Calculated properties

formula, system, functional, remark, result
"amorphous multicomponent oxide with In, Ga and Zn cations in a mole ratio of 1:4:1", "O atom (neighbours Ga at 1.81 Å (which has 4 O), Zn at 2.03 Å (4 O), In at 2.12 Å (6 O)), no defects, quench #6, broadening = 1 eV, energy calibrated to expt. ZnO peak", LAK with a full core hole on r2SCAN geometries, not checked against measurements; a learned potential made the glass, O K-edge absorption cross section at the 1st of 2 peaks 1.10 Mb; cross section at the 2nd of 2 maxima in the O K-edge NEXAFS 0.71 Mb
amorphous GaZnO_x (Ga/Zn = 2/1), "O atom (of a hydroxyl; neighbours Zn at 1.91 Å (which has 4 O), Ga at 2.03 Å (5 O); H at 0.974 Å; 0.97 Å from the defect) at interstitial H (charge +1; as a hydroxyl; nearest metals Zn at 2.4 Å, Zn at 2.5 Å, Ga at 2.6 Å, Zn at 2.7 Å and Ga at 3.0 Å), broadening of 1 eV, energy axis shifted so the ZnO peak matches experiment", LAK with a full core hole on r2SCAN geometries, not checked against measurements; a learned potential made the glass; includes a lasting rearrangement of the glass, O K-edge absorption cross section at the 1st of 2 peaks 1.21 Mb; cross section at the 2nd of 2 maxima in the O K-edge NEXAFS 0.44 Mb
amorphous InGaO_x (In/Ga = 3/1), "O atom (neighbours Ga at 1.97 Å (which has 6 O), In at 2.10 Å (5 O), In at 2.19 Å (6 O), In at 2.29 Å (6 O)), no defects, quench #7, broadening = 1 eV, energy calibrated to expt. ZnO peak", r2SCAN with half a core hole, not checked against measurements; a learned potential made the glass, O K-edge absorption cross section at the 1st of 3 peaks 1.15 Mb; cross section at the 2nd of 3 maxima in the O K-edge NEXAFS 1.28 Mb; O K-edge XANES intensity at the top of peak 3 of 3 (as a cross section) 0.37 Mb
"amorphous multicomponent oxide with In, Ga and Zn cations in a mole ratio of 1:2:1", "O atom (neighbours Ga at 1.87 Å (which has 4 O), Zn at 2.08 Å (4 O), In at 2.18 Å (6 O), In at 2.40 Å (6 O); 2.6 Å from the defect) at an O vacancy (charge +2; the missing O was bonded to 1 In and 2 Ga; nearest metals In at 2.4 Å, Ga at 2.4 Å, Zn at 2.7 Å, Zn at 2.8 Å and Zn at 3.0 Å), broadening of 1 eV, energy axis shifted so the ZnO peak matches experiment", r2SCAN with half a core hole, not checked against measurements; a learned potential made the glass, O K-edge absorption cross section at the 1st of 3 peaks 1.25 Mb; cross section at the 2nd of 3 maxima in the O K-edge NEXAFS 1.06 Mb; O K-edge XANES intensity at the top of peak 3 of 3 (as a cross section) 0.94 Mb
In2O3 in the amorphous phase, "O atom (neighbours In at 2.03 Å (which has 5 O), In at 2.05 Å (5 O), In at 2.09 Å (6 O)), no defects, quench #5, broadening = 1 eV, energy calibrated to expt. ZnO peak", LAK with a full core hole on r2SCAN geometries, not checked against measurements; a learned potential made the glass, O K-edge absorption cross section at the 1st of 2 peaks 0.89 Mb; cross section at the 2nd of 2 maxima in the O K-edge NEXAFS 0.75 Mb
amorphous GaZnO_x (Ga/Zn = 5/1), "O atom (neighbours Ga at 1.89 Å (which has 4 O), Ga at 1.91 Å (4 O), Ga at 1.91 Å (4 O)), no defects, quench #4, broadening = 1 eV, energy calibrated to expt. ZnO peak", LAK with a full core hole on r2SCAN geometries, not checked against measurements; a learned potential made the glass, O K-edge absorption cross section at the 1st of 3 peaks 1.64 Mb; cross section at the 2nd of 3 maxima in the O K-edge NEXAFS 1.09 Mb; O K-edge XANES intensity at the top of peak 3 of 3 (as a cross section) 0.39 Mb
amorphous InZnO_x (In/Zn = 5/1), "O atom (neighbours Zn at 1.93 Å (which has 5 O), In at 2.10 Å (5 O), In at 2.14 Å (6 O)), no defects, quench #3, broadening = 1 eV, energy calibrated to expt. ZnO peak", r2SCAN with half a core hole, not checked against measurements; a learned potential made the glass, O K-edge absorption cross section at the 1st of 2 peaks 1.16 Mb; cross section at the 2nd of 2 maxima in the O K-edge NEXAFS 0.62 Mb
low-density non-crystalline InGaZnO4 (mass density 5.24 g/cm³), "O atom (neighbours Zn at 2.00 Å (which has 4 O), In at 2.04 Å (4 O), In at 2.08 Å (5 O)), no defects, quench #8, broadening = 1 eV, energy calibrated to expt. ZnO peak", r2SCAN with half a core hole, not checked against measurements; a learned potential made the glass, O K-edge absorption cross section at the 1st of 4 peaks 0.84 Mb; cross section at the 2nd of 4 maxima in the O K-edge NEXAFS 0.95 Mb; O K-edge XANES intensity at the top of peak 3 of 4 (as a cross section) 0.72 Mb; cross section at the 4th of 4 maxima in the O K-edge XANES 0.57 Mb
amorphous In-Ga oxide (In:Ga = 2:1), "O atom (neighbours Ga at 2.00 Å (which has 5 O), In at 2.03 Å (5 O), In at 2.22 Å (6 O); 2.71 Å from the defect) at an O vacancy (charge 0; the missing O was bonded to 2 In and 1 Ga; nearest metals In at 1.7 Å, Ga at 1.9 Å, In at 2.4 Å, In at 3.4 Å and In at 3.4 Å), 1 eV broadening, energy scale calibrated to ZnO's measured peak", LAK with a full core hole on r2SCAN geometries, not checked against measurements; a learned potential made the glass; it may ionize in a larger cell, O K-edge absorption cross section at the 1st of 3 peaks 0.74 Mb; cross section at the 2nd of 3 maxima in the O K-edge NEXAFS 0.95 Mb; O K-edge XANES intensity at the top of peak 3 of 3 (as a cross section) 0.29 Mb
"amorphous multicomponent oxide with In, Ga and Zn cations in a mole ratio of 2:1:2", "O atom (neighbours Ga at 1.91 Å (which has 5 O), In at 2.13 Å (5 O), Zn at 2.17 Å (4 O), In at 2.30 Å (6 O)), no defects, quench #7, broadening = 1 eV, energy calibrated to expt. ZnO peak", r2SCAN with a full core hole, not checked against measurements; a learned potential made the glass, O K-edge absorption cross section at the 1st of 2 peaks 1.33 Mb; cross section at the 2nd of 2 maxima in the O K-edge NEXAFS 0.73 Mb
amorphous In-Zn oxide (In:Zn = 1:5), "O atom (neighbours Zn at 1.92 Å (which has 5 O), Zn at 1.93 Å (4 O), Zn at 1.95 Å (4 O), Zn at 2.06 Å (5 O)), defect-free, quenched sample 1, 1 eV broadening, energy scale calibrated to ZnO's measured peak", LAK with a full core hole on r2SCAN geometries, not checked against measurements; a learned potential made the glass, O K-edge absorption cross section at the 1st of 2 peaks 1.10 Mb; cross section at the 2nd of 2 maxima in the O K-edge NEXAFS 0.73 Mb
amorphous InGaO_x (In/Ga = 1/2), "O atom (neighbours Ga at 1.83 Å (which has 4 O), Ga at 1.85 Å (4 O), In at 2.09 Å (6 O); 3.5 Å from the defect) at an O vacancy (charge +2; the missing O was bonded to 1 In and 2 Ga; nearest metals In at 2.4 Å, Ga at 2.5 Å, Ga at 2.6 Å, Ga at 2.8 Å and Ga at 3.2 Å), broadening of 1 eV, energy axis shifted so the ZnO peak matches experiment", r2SCAN with half a core hole, not checked against measurements; a learned potential made the glass; includes a lasting rearrangement of the glass, O K-edge absorption cross section at the 1st of 3 peaks 0.91 Mb; cross section at the 2nd of 3 maxima in the O K-edge NEXAFS 1.40 Mb; O K-edge XANES intensity at the top of peak 3 of 3 (as a cross section) 0.47 Mb
"amorphous multicomponent oxide with In, Ga and Zn cations in a mole ratio of 2:1:3", "O atom (neighbours Zn at 1.89 Å (which has 3 O), Ga at 1.90 Å (5 O), In at 2.12 Å (6 O)), no defects, quench #7, broadening = 1 eV, energy calibrated to expt. ZnO peak", r2SCAN with half a core hole, not checked against measurements; a learned potential made the glass, O K-edge absorption cross section at the 1st of 5 peaks 1.20 Mb; cross section at the 2nd of 5 maxima in the O K-edge NEXAFS 0.67 Mb; O K-edge XANES intensity at the top of peak 3 of 5 (as a cross section) 0.93 Mb; cross section at the 4th of 5 maxima in the O K-edge XANES 0.77 Mb; cross section at the 5th of 5 maxima in the O K-edge XANES 0.42 Mb
"amorphous multicomponent oxide with In, Ga and Zn cations in a mole ratio of 2:3:1", "O atom (of a hydroxyl; neighbours Ga at 1.89 Å (which has 4 O), Ga at 2.11 Å (5 O); H at 0.971 Å; 0.97 Å from the defect) at interstitial H (charge +1; as a hydroxyl; nearest metals Ga at 2.4 Å, Ga at 2.5 Å, Ga at 3.2 Å, Ga at 3.2 Å and In at 3.5 Å), broadening of 1 eV, energy axis shifted so the ZnO peak matches experiment", r2SCAN with half a core hole, not checked against measurements; a learned potential made the glass; includes a lasting rearrangement of the glass, O K-edge absorption cross section at the 1st of 2 peaks 1.41 Mb; cross section at the 2nd of 2 maxima in the O K-edge NEXAFS 1.39 Mb
amorphous InZnO_x (In/Zn = 2/1), "O atom (neighbours Zn at 1.98 Å (which has 4 O), In at 2.16 Å (6 O), In at 2.19 Å (6 O), In at 2.30 Å (6 O)), no defects, quench #6, broadening = 1 eV, energy calibrated to expt. ZnO peak", r2SCAN with a full core hole, not checked against measurements; a learned potential made the glass, O K-edge absorption cross section at the 1st of 4 peaks 1.15 Mb; cross section at the 2nd of 4 maxima in the O K-edge NEXAFS 0.71 Mb; O K-edge XANES intensity at the top of peak 3 of 4 (as a cross section) 0.72 Mb; cross section at the 4th of 4 maxima in the O K-edge XANES 0.35 Mb
amorphous Ga-Zn oxide (Ga:Zn = 1:1), "O atom (neighbours Ga at 1.84 Å (which has 4 O), Ga at 1.86 Å (4 O), Zn at 1.95 Å (4 O)), defect-free, quenched sample 6, 1 eV broadening, energy scale calibrated to ZnO's measured peak", r2SCAN with half a core hole, not checked against measurements; a learned potential made the glass, O K-edge XAS cross section at the maximum of the sole peak 1.67 Mb
amorphous In-Ga-Zn oxide (In:Ga:Zn = 1:1:2), "O atom (neighbours Ga at 1.83 Å (which has 4 O), Zn at 1.98 Å (4 O), In at 2.11 Å (5 O)), defect-free, quenched sample 8, 1 eV broadening, energy scale calibrated to ZnO's measured peak", r2SCAN with half a core hole, not checked against measurements; a learned potential made the glass, O K-edge absorption cross section at the 1st of 2 peaks 0.66 Mb; cross section at the 2nd of 2 maxima in the O K-edge NEXAFS 0.99 Mb
"amorphous multicomponent oxide with In, Ga and Zn cations in a mole ratio of 4:1:1", "O atom (neighbours Ga at 1.94 Å (which has 5 O), In at 2.11 Å (5 O), In at 2.13 Å (5 O)), no defects, quench #5, broadening = 1 eV, energy calibrated to expt. ZnO peak", LAK with a full core hole on r2SCAN geometries, not checked against measurements; a learned potential made the glass, O K-edge absorption cross section at the 1st of 4 peaks 0.65 Mb; cross section at the 2nd of 4 maxima in the O K-edge NEXAFS 0.77 Mb; O K-edge XANES intensity at the top of peak 3 of 4 (as a cross section) 0.72 Mb; cross section at the 4th of 4 maxima in the O K-edge XANES 0.39 Mb
amorphous In-Ga-Zn oxide (In:Ga:Zn = 3:1:1), "O atom (of a hydroxyl; neighbours Zn at 1.96 Å (which has 4 O), Zn at 2.06 Å (4 O), In at 2.22 Å (6 O); H at 0.984 Å; 0.98 Å from the defect) at interstitial H (charge +1; as a hydroxyl; nearest metals Zn at 2.4 Å, Zn at 2.4 Å, In at 2.7 Å, In at 2.9 Å and Ga at 3.0 Å), 1 eV broadening, energy scale calibrated to ZnO's measured peak", r2SCAN with a full core hole, not checked against measurements; a learned potential made the glass, O K-edge absorption cross section at the 1st of 3 peaks 1.07 Mb; cross section at the 2nd of 3 maxima in the O K-edge NEXAFS 1.60 Mb; O K-edge XANES intensity at the top of peak 3 of 3 (as a cross section) 0.46 Mb
amorphous InGaO_x (In/Ga = 1/5), "O atom (of a hydroxyl; neighbours Ga at 1.96 Å (which has 5 O), In at 2.13 Å (6 O); H at 0.989 Å; 0.99 Å from the defect) at interstitial H (charge +1; as a hydroxyl; nearest metals Ga at 2.5 Å, Ga at 2.6 Å, In at 2.7 Å, Ga at 3.2 Å and Ga at 3.4 Å), broadening of 1 eV, energy axis shifted so the ZnO peak matches experiment", r2SCAN with half a core hole, not checked against measurements; a learned potential made the glass; includes a lasting rearrangement of the glass, O K-edge absorption cross section at the 1st of 2 peaks 0.65 Mb; cross section at the 2nd of 2 maxima in the O K-edge NEXAFS 1.37 Mb
amorphous In-Ga-Zn oxide (In:Ga:Zn = 1:3:2), "O atom (of a hydroxyl; neighbours Ga at 1.88 Å (which has 5 O), In at 2.59 Å (6 O); H at 0.968 Å; 0.97 Å from the defect) at interstitial H (charge +1; as a hydroxyl; nearest metals Ga at 2.4 Å, Zn at 2.6 Å, In at 3.0 Å, Ga at 3.1 Å and Zn at 3.3 Å), 1 eV broadening, energy scale calibrated to ZnO's measured peak", r2SCAN with a full core hole, not checked against measurements; a learned potential made the glass, O K-edge absorption cross section at the 1st of 2 peaks 1.34 Mb; cross section at the 2nd of 2 maxima in the O K-edge NEXAFS 0.90 Mb
"amorphous multicomponent oxide with In, Ga and Zn cations in a mole ratio of 2:2:1", "O atom (of a hydroxyl; neighbours Zn at 2.02 Å (which has 4 O), Ga at 2.03 Å (5 O), In at 2.30 Å (6 O); H at 0.971 Å; 0.97 Å from the defect) at interstitial H (charge +1; as a hydroxyl; nearest metals Ga at 2.4 Å, In at 2.5 Å, Ga at 2.5 Å, Zn at 2.6 Å and Ga at 2.9 Å), broadening of 1 eV, energy axis shifted so the ZnO peak matches experiment", r2SCAN with a full core hole, not checked against measurements; a learned potential made the glass, O K-edge absorption cross section at the 1st of 4 peaks 1.66 Mb; cross section at the 2nd of 4 maxima in the O K-edge NEXAFS 0.71 Mb; O K-edge XANES intensity at the top of peak 3 of 4 (as a cross section) 0.45 Mb; cross section at the 4th of 4 maxima in the O K-edge XANES 0.45 Mb
amorphous InZnO_x (In/Zn = 1/3), "O atom (neighbours Zn at 1.87 Å (which has 3 O), Zn at 2.02 Å (4 O), Zn at 2.08 Å (4 O), In at 2.26 Å (5 O); 1.49 Å from the defect) at an O vacancy (charge +2; the missing O was bonded to 1 In and 3 Zn; nearest metals Zn at 2.1 Å, Zn at 2.1 Å, In at 2.5 Å, Zn at 2.8 Å and In at 3.3 Å), broadening of 1 eV, energy axis shifted so the ZnO peak matches experiment", LAK with a full core hole on r2SCAN geometries, not checked against measurements; a learned potential made the glass, O K-edge absorption cross section at the 1st of 4 peaks 1.34 Mb; cross section at the 2nd of 4 maxima in the O K-edge NEXAFS 0.70 Mb; O K-edge XANES intensity at the top of peak 3 of 4 (as a cross section) 0.44 Mb; cross section at the 4th of 4 maxima in the O K-edge XANES 0.47 Mb
amorphous In-Ga-Zn oxide (In:Ga:Zn = 2:1:1), "O atom (neighbours In at 2.04 Å (which has 6 O), Zn at 2.09 Å (5 O), In at 2.23 Å (6 O), In at 2.26 Å (7 O)), defect-free, quenched sample 8, 1 eV broadening, energy scale calibrated to ZnO's measured peak", LAK with a full core hole on r2SCAN geometries, not checked against measurements; a learned potential made the glass, O K-edge absorption cross section at the 1st of 5 peaks 0.85 Mb; cross section at the 2nd of 5 maxima in the O K-edge NEXAFS 0.59 Mb; O K-edge XANES intensity at the top of peak 3 of 5 (as a cross section) 0.69 Mb; cross section at the 4th of 5 maxima in the O K-edge XANES 0.68 Mb; cross section at the 5th of 5 maxima in the O K-edge XANES 0.38 Mb
"amorphous multicomponent oxide with In, Ga and Zn cations in a mole ratio of 5:1:6", "O atom (neighbours Ga at 1.86 Å (which has 3 O), Zn at 1.96 Å (4 O), Zn at 2.02 Å (5 O), Zn at 2.03 Å (5 O); 2.9 Å from the defect) at an O vacancy (charge 0; the missing O was bonded to 1 In, 1 Ga and 2 Zn; nearest metals Ga at 1.4 Å, Zn at 1.6 Å, Zn at 1.7 Å, In at 2.7 Å and Zn at 3.3 Å), broadening of 1 eV, energy axis shifted so the ZnO peak matches experiment", LAK with a full core hole on r2SCAN geometries, not checked against measurements; a learned potential made the glass, O K-edge absorption cross section at the 1st of 2 peaks 1.23 Mb; cross section at the 2nd of 2 maxima in the O K-edge NEXAFS 1.11 Mb
amorphous InZnO_x (In/Zn = 1/1), "O atom (neighbours Zn at 1.93 Å (which has 4 O), Zn at 2.04 Å (4 O), In at 2.21 Å (5 O), In at 2.47 Å (6 O); 2.46 Å from the defect) at an O vacancy (charge 0; the missing O was bonded to 2 In and 2 Zn; nearest metals Zn at 1.7 Å, In at 1.8 Å, In at 2.1 Å, Zn at 2.3 Å and Zn at 3.0 Å), broadening of 1 eV, energy axis shifted so the ZnO peak matches experiment", r2SCAN with a full core hole, not checked against measurements; a learned potential made the glass, O K-edge absorption cross section at the 1st of 2 peaks 1.07 Mb; cross section at the 2nd of 2 maxima in the O K-edge NEXAFS 0.59 Mb
"amorphous multicomponent oxide with In, Ga and Zn cations in a mole ratio of 5:1:3", "mean spectrum of 8 random O atoms, no defects, quench #6, broadening = 1 eV, energy calibrated to expt. ZnO peak", LAK with a full core hole on r2SCAN geometries, not checked against measurements; a learned potential made the glass, O K-edge absorption cross section at the 1st of 2 peaks 0.87 Mb; cross section at the 2nd of 2 maxima in the O K-edge NEXAFS 0.75 Mb